{"formula": "a-InGaZnO₄ functionalized with OH at 6.9 groups/nm²", "case": "Zn atom (bonded to 2 Cl, and to 2 O of the surface) of intact adsorbed ZnCl2, at a coverage of 0.86/nm²", "xc": "PBEsol ΔSCF on r2SCAN+rVV10 geometries", "remark": "its lab check passed, but had no case like this; one small patch, and a learned potential made the glass; the surface is metastable, as it has a lower form; its calibration, in a metal, may not carry over; a bond of the surface opens", "binding energy Eb of the zinc 2p3/2 level with respect to the vacuum level of the surface without adsorbates (calibrated to one measured line) [eV]": 1026.88}
{"formula": "hydroxylated wurtzite ZnO(0001) surface with 5.6 OH per nm² in bridge sites", "case": "surface Zn atom (bonded to 4 O; 1.3 Å below the adsorbate-free surface's top heavy atom; one of 2 alike) beside reacted EtOH (split into C2H5O (on Zn) and H (on O)), at a coverage of 0.92/nm²", "xc": "HSE06 ΔSCF on r2SCAN+rVV10 geometries", "remark": "the slab has an unscreened polarization field; the slab's own field lowers the top's lines by roughly 0.2 eV against the substrate's; its calibration, in a metal, may not carry over; other products may be lower", "binding energy Eb of the zinc 2p3/2 level with respect to the vacuum level of the surface without adsorbates (calibrated to one measured line) [eV]": 1024.77}